DFT results

Calculations on a Ga atom (bonded to 4 O; 3.26 Å from the defect) at interstitial H (charge -1; as a hydroxyl; nearest metals Zn at 2.4 Å, In at 2.5 Å, In at 2.5 Å, In at 2.6 Å and In at 2.9 Å) in non-crystalline In–Ga–Zn oxide with [In]:[Ga]:[Zn] = 2:3:1 with LAK on r2SCAN geometries (remark: such values missed their lab check; a learned potential made the glass; metals trap two of the electrons, and in HSE06 such forms are almost never as stable as charge +1; includes a lasting rearrangement of the glass; the sign means little, as η is near 1) yield a quadrupole coupling C_Q of ⁷¹Ga of -10.0 MHz. With HSE06, we obtain for the point defect Ge_Si in 4H-SiC (space group P63mc, no. 186) (Wyckoff 2b site, 4-fold coordinated by C, mean neighbour distance 1.89 Å) a distance from the Ge atom to its nearest neighbour, C (charge 0) of 1.95 Å and a displacement of the Ge atom from the lattice site (charge 0) of 0.00 Å.